Computed values

1. Si(111), with one H on each top Si atom, after replacing 5.2 H per nm² by F, removal of one surface atom as SiF(g), 1.15 nm² cell: r2SCAN+rVV10 (remark: not checked against measurements; an upper bound) removal energy (at the easiest site found, with any ligands taken from the surface) 6.20 eV